First-principles data

The reaction O-Co(iPr-amd)* + H2S → O-Co(SH)* + HiPr-amd (co-reactant's ligand exchange; following O-H* + Co(iPr-amd)2 → O-Co(iPr-amd)* + HiPr-amd; the grafted Co is bonded to one O and one OH of the surface; iPr-amd = N,N'-diisopropylacetamidinato) on SiO2(101) surface (α-cristobalite) bearing 4.9 OH/nm² as single silanols (1.63 nm² cell) was studied in HSE06-D3(BJ)//r2SCAN+rVV10 (remark: r2SCAN+rVV10 missed its lab check on barriers; the reference surface isn't in its lowest form; the reference surface relaxed to a lower form), where its Ea (relative to the adsorbed state) equals 0.16 eV, its relative energy of the transition state (zero = separated reactants) equals -0.36 eV, its ΔE‡_rev (adsorbed products) equals 0.60 eV and its overall barrier height, largest energy difference between any state and a later, higher one, counting desorption equals 1.27 eV.